First-principles data

| compound | symmetry | system | theory | remark | defect formation energy [eV] |
|---|---|---|---|---|---|
| Cd3SSe2 | #119 | neutral interstitial Cd (Cd_i), pure-element reservoirs, 30-atom supercell | DFT (r2SCAN) | - | 2.4 |
| HfO8Sn3 | #10 | neutral Li interstitial (Li_i), pure-element reservoirs, 24-atom supercell | DFT-PBE | - | -1.0 |
| BiF5 | #87 | neutral vacant F site (Va_F) (1-fold site), Bi-rich limit, 24-atom supercell | PET-OMat-S (machine-learned potential) | doubtful: it includes the strain energy of another functional's geometry | -0.8 |
| ScIn3O6 | R3 | neutral In interstitial, 30-atom cell, from the pure elements | SevenNet-0 (machine-learned potential) | - | 3.7 |
| GaLi2 | #63 | neutral vacant Li site (Va_Li) (14-fold site), Ga-rich limit, 36-atom supercell | LAK | doubtful: it includes the strain energy of another functional's geometry | 0.4 |
| MoSe2Te2W | #156 | neutral vacant Mo site (Va_Mo), pure-element reservoirs, 24-atom supercell | PET-OMat-S (machine-learned potential) | doubtful: it includes the strain energy of another functional's geometry | 3.4 |
| MnZn | #221 | neutral Zn antisite on the Mn site (Zn_Mn), Zn-rich limit, 32-atom supercell | DFT-PBEsol | - | 0.2 |
| GeSe2Sn | #26 | neutral Ge antisite on the Sn site (Ge_Sn), pure-element reservoirs, 32-atom supercell | rVV10 | - | 0.4 |
| GeN8Si5 | #6 | neutral interstitial N (N_i), pure-element reservoirs, 42-atom supercell | DFT-PBE | - | 5.3 |
| HLiO | - | neutral vacant H site (Va_H) in a sheet, pure-element reservoirs, 24-atom supercell | MACE-MPA-0 (machine-learned potential) | - | 3.2 |
| CdInO4Y | #160 | neutral vacant In site (Va_In), pure-element reservoirs, 28-atom supercell | RPBE | doubtful: it includes the strain energy of another functional's geometry | 7.8 |
| GeSi7 | #146 | neutral interstitial Ge (Ge_i), Si-rich limit, 32-atom supercell | PET-MAD-S 1.6 (machine-learned potential) | - | 1.7 |
| TaWMoSi6 | Fmm2 | neutral Si vacancy (next to 3 Mo, 5 Si, 1 Ta and 1 W), 27-atom cell, from the pure elements | DFT-PBEsol | - | 3.1 |
| AlAsGaN | #160 | neutral vacant N site (Va_N), pure-element reservoirs, 28-atom supercell | DFT-PBEsol | - | 0.8 |
| Mo2NbS3Se3 | #156 | neutral S antisite on the Mo site (S_Mo) (site 1 of 2), pure-element reservoirs, 36-atom supercell | SCAN | doubtful: it includes the strain energy of another functional's geometry | 6.1 |
| HfO4Zr | #88 | neutral interstitial O (O_i), pure-element reservoirs, 24-atom supercell | r2SCAN+rVV10 | doubtful: it includes the strain energy of another functional's geometry | 2.0 |